## trigonal ordered Mg0.25Cd0.5Zn0.25Se(11-20) in No. 156, film thickness 6.3 Å
HISS results
remark: doubtful: it includes the strain energy of another functional's geometry
surface energy: 0.38 J/m²

## orthorhombic TiScN(100) in No. 62, film thickness 8.0 Å
PET-OMAD-S (machine-learned potential) results
remark: doubtful: the cells may differ in a second way, such as a distortion that only some of them made, so their differences needn't come from the stated change
surface energy: 1.73 J/m²

## monoclinic Pt4Fe3Ti2(001) in No. 12, film thickness 23.0 Å
hybrid DFT (HSE06) results
remark: doubtful: it includes the strain energy of another functional's geometry
surface energy: 1.97 J/m²

## orthorhombic Fr2TeS2(110) in No. 36, film thickness 19.2 Å
DFT (PBEsol) results
surface energy: 0.18 J/m²

## orthorhombic ordered Hg0.4Zn0.6S(100) in No. 44, film thickness 7.8 Å
BEEF-vdW results
remark: doubtful: it includes the strain energy of another functional's geometry
surface energy: 0.32 J/m²

## tetragonal Cu2Mg2Ca(100) in No. 139, film thickness 8.3 Å
r2SCAN+D3(BJ)-ATM results
surface energy: 1.03 J/m²

## cubic InZnAgPd(110) in No. 216, film thickness 9.0 Å
WC results
remark: doubtful: it includes the strain energy of another functional's geometry
surface energy: 0.93 J/m²

## orthorhombic ordered Ga0.5Al0.5As0.5Sb0.5(010) in No. 26, film thickness 14.4 Å
hybrid DFT (HSE06) results
surface energy: 0.49 J/m²

## rhombohedral ordered Hg0.4Zn0.6Se0.8Te0.2(010) in No. 160, film thickness 8.4 Å
MS-B86bl results
remark: doubtful: it includes the strain energy of another functional's geometry
surface energy: 0.10 J/m²

## tetragonal AlCuNi(110) in No. 107, film thickness 8.2 Å
DFT (r2SCAN) results
surface energy: 1.63 J/m²

## Ag3SeF2 in Immm, (010) surface, 10.3 Å film
HSE03+SOC results
remark: doubtful: it includes the strain energy of another functional's geometry
surface energy: 0.18 J/m²

## orthorhombic MoTa3(110) in No. 74, film thickness 7.9 Å
DFT (PBEsol) results
surface energy: 3.07 J/m²

## cubic WTa(110) in No. 227, film thickness 4.5 Å
EAM (force field) results
surface energy: 2.27 J/m²

## rhombohedral Al2Ga3N2As3(11-20) in No. 160, film thickness 7.3 Å
PET-OMAD-S (machine-learned potential) results
surface energy: 0.23 J/m²

## Cs3IrH6 in Fm-3m, (110) surface, 12.7 Å film
DFT (r2SCAN) results
surface energy: 0.32 J/m²

## monoclinic SnTiS4(010) in No. 14, film thickness 9.2 Å
PET-MAD-S 1.6 (machine-learned potential) results
surface energy: -0.18 J/m²

## Hf2PbC in P63/mmc, (11-20) surface, 5.0 Å film
rev-vdW-DF2 results
remark: doubtful: it includes the strain energy of another functional's geometry
surface energy: 2.11 J/m²

## orthorhombic ordered PbSe0.8Te0.2(100) in No. 71, film thickness 8.7 Å
DFT (PBEsol) results
surface energy: 0.35 J/m²

## orthorhombic ruthenium diboride(100), film thickness 5.7 Å
r2SCAN+rVV10 results
remark: doubtful: it includes the strain energy of another functional's geometry
surface energy: 2.97 J/m²

## monoclinic Ru2Si(100) in No. 12, film thickness 14.6 Å
DFT (PBEsol) results
surface energy: 3.03 J/m²

## trigonal Mo2VCsO8(10-10) in No. 164, film thickness 4.9 Å
PBEsol+SOC results
remark: doubtful: it includes the strain energy of another functional's geometry
surface energy: 1.35 J/m²

## B19 PtMo(110), film thickness 5.8 Å
MACE-MPA-0 (machine-learned potential) results
surface energy: 2.50 J/m²

## Sc3O in P6322, (11-20) surface, 13.9 Å film
hybrid DFT (HSE06) results
remark: doubtful: it includes the strain energy of another functional's geometry
surface energy: 1.47 J/m²

## rhombohedral PbSnO3 (lead metastannate) in No. 167, (11-20) facet, film thickness 5.8 Å
DFT (r2SCAN) results
surface energy: 0.46 J/m²